## AgBa₃O₉Sb₂ [P-3m1]
r2SCAN meta-GGA results
Ag 4d orbital occupancy per atom: 9.4
mean energy of the filled silver 4d states measured from the Fermi level: -3.24 eV
Ba 5p orbital occupancy per atom: 5.9
mean energy of the filled barium 5p states measured from the Fermi level: -11.29 eV
Sb 5s orbital occupancy per atom: 0.7
mean energy of the filled antimony 5s states measured from the Fermi level: -8.71 eV